Relaxed structures from a DFT study of CH2 adsorbed on Ir(111) precovered with 1.9 (MeCp) per nm²

They can include metastable forms and reference structures, such as a clean host or a free molecule. Learned potentials proposed many of the starting structures, and made any amorphous part.

A slab (C18H21Ir150), relaxed in rev-vdW-DF2 with the first 100 atoms held:
189
Lattice="13.643 0 0 -6.8215 11.8152 0 0 0 27.5" pbc="T T F"
Ir 1.364 0.788 6
Ir 4.093 0.788 6
Ir 6.821 0.788 6
Ir 9.55 0.788 6
Ir 12.279 0.788 6
Ir 0 3.151 6
Ir 2.729 3.151 6
Ir 5.457 3.151 6
Ir 8.186 3.151 6
Ir 10.914 3.151 6
Ir -1.364 5.514 6
Ir 1.364 5.514 6
Ir 4.093 5.514 6
Ir 6.822 5.514 6
Ir 9.55 5.514 6
Ir -2.729 7.877 6
Ir 0 7.877 6
Ir 2.729 7.877 6
Ir 5.457 7.877 6
Ir 8.186 7.877 6
Ir -4.093 10.24 6
Ir -1.364 10.24 6
Ir 1.364 10.24 6
Ir 4.093 10.24 6
Ir 6.822 10.24 6
Ir 0 0 8.228
Ir 2.729 0 8.228
Ir 5.457 0 8.228
Ir 8.186 0 8.228
Ir 10.914 0 8.228
Ir -1.364 2.363 8.228
Ir 1.364 2.363 8.228
Ir 4.093 2.363 8.228
Ir 6.822 2.363 8.228
Ir 9.55 2.363 8.228
Ir -2.729 4.726 8.228
Ir 0 4.726 8.228
Ir 2.729 4.726 8.228
Ir 5.457 4.726 8.228
Ir 8.186 4.726 8.228
Ir -4.093 7.089 8.228
Ir -1.364 7.089 8.228
Ir 1.364 7.089 8.228
Ir 4.093 7.089 8.228
Ir 6.821 7.089 8.228
Ir -5.457 9.452 8.228
Ir -2.729 9.452 8.228
Ir 0 9.452 8.228
Ir 2.729 9.452 8.228
Ir 5.457 9.452 8.228
Ir 0 1.575 10.456
Ir 2.729 1.575 10.456
Ir 5.457 1.575 10.456
Ir 8.186 1.575 10.456
Ir 10.914 1.575 10.456
Ir -1.364 3.938 10.456
Ir 1.364 3.938 10.456
Ir 4.093 3.938 10.456
Ir 6.822 3.938 10.456
Ir 9.55 3.938 10.456
Ir -2.729 6.301 10.456
Ir 0 6.301 10.456
Ir 2.729 6.301 10.456
Ir 5.457 6.301 10.456
Ir 8.186 6.301 10.456
Ir -4.093 8.665 10.456
Ir -1.364 8.665 10.456
Ir 1.364 8.665 10.456
Ir 4.093 8.665 10.456
Ir 6.821 8.665 10.456
Ir -5.457 11.027 10.456
Ir -2.729 11.027 10.456
Ir 0 11.027 10.456
Ir 2.729 11.027 10.456
Ir 5.457 11.027 10.456
Ir 1.364 0.788 12.684
Ir 4.093 0.788 12.684
Ir 6.821 0.788 12.684
Ir 9.55 0.788 12.684
Ir 12.279 0.788 12.684
Ir 0 3.151 12.684
Ir 2.729 3.151 12.684
Ir 5.457 3.151 12.684
Ir 8.186 3.151 12.684
Ir 10.914 3.151 12.684
Ir -1.364 5.514 12.684
Ir 1.364 5.514 12.684
Ir 4.093 5.514 12.684
Ir 6.822 5.514 12.684
Ir 9.55 5.514 12.684
Ir -2.729 7.877 12.684
Ir 0 7.877 12.684
Ir 2.729 7.877 12.684
Ir 5.457 7.877 12.684
Ir 8.186 7.877 12.684
Ir -4.093 10.24 12.684
Ir -1.364 10.24 12.684
Ir 1.364 10.24 12.684
Ir 4.093 10.24 12.684
Ir 6.822 10.24 12.684
Ir 0.002 0.01 14.905
Ir 2.728 0.017 14.908
Ir 8.181 0.003 14.911
Ir -1.356 2.349 14.918
Ir 4.079 2.348 14.922
Ir 1.364 2.358 14.915
Ir 6.832 2.359 14.909
Ir 9.531 2.358 14.914
Ir 0.008 4.717 14.901
Ir 2.728 4.719 14.897
Ir 5.452 4.739 14.913
Ir 8.183 4.731 14.896
Ir 10.915 4.723 14.892
Ir -1.364 7.089 14.892
Ir 1.368 7.089 14.893
Ir 4.108 7.078 14.91
Ir 6.817 7.09 14.911
Ir 9.538 7.086 14.898
Ir 5.47 9.443 14.909
Ir -2.73 9.456 14.893
Ir -0.003 9.47 14.912
Ir 2.728 9.461 14.906
Ir 8.169 9.453 14.919
Ir -1.353 11.812 14.9
Ir 4.088 11.812 14.901
Ir 5.442 1.58 17.046
Ir 6.824 3.929 17.049
Ir 4.063 8.674 17.048
Ir 10.923 1.584 17.057
Ir 4.102 3.947 17.053
Ir -1.394 3.967 17.053
Ir 9.559 3.959 17.07
Ir -2.72 6.3 17.076
Ir -0.005 6.309 17.077
Ir 2.704 6.305 17.072
Ir 8.213 6.288 17.146
Ir -1.385 8.65 17.08
Ir 1.361 8.624 17.054
Ir -4.059 8.68 17.054
Ir -5.449 11.014 17.054
Ir -2.728 11.008 17.062
Ir 5.442 11.031 17.061
Ir 1.365 3.967 17.154
Ir 2.752 11.011 17.156
Ir -0.035 1.574 17.259
Ir 2.755 1.582 17.314
Ir 8.19 1.605 17.275
Ir 5.439 6.287 17.275
Ir 6.832 8.688 17.269
Ir -0.018 11 17.268
C 1.338 3.365 19.201
C 7.736 6.559 19.208
C 2.251 11.302 19.212
C 8.86 0.975 19.258
C 0.558 1.1 19.304
C 2.046 1.082 19.328
C 7.453 1.276 19.309
C 2.52 2.443 19.336
C 0.138 2.475 19.26
C 6.34 6.003 19.258
C 5.377 7.072 19.312
C 7.532 8.047 19.256
C 6.13 8.359 19.311
C 0.858 10.736 19.257
C -0.11 11.799 19.308
H -0.819 2.832 19.646
H -0.03 0.29 19.737
H 9.63 1.63 19.673
H 4.106 3.86 19.727
H 6.162 5.008 19.673
H 8.313 8.696 19.659
H 0.679 9.739 19.666
H 2.596 0.253 19.779
H 7.036 2.178 19.758
H 1.331 4.256 19.842
H 4.386 6.988 19.762
H 5.718 9.261 19.765
H -1.101 11.701 19.752
H 8.837 4.889 20.044
H 9.73 6.423 20.049
H 4.545 2.162 20.051
C 3.728 2.894 20.107
H 3.331 9.643 20.087
H 4.232 11.182 20.075
C 8.734 5.976 20.189
C 3.236 10.732 20.213
H 3.446 3.036 21.168
H 8.406 6.164 21.23
H 2.9 10.936 21.248
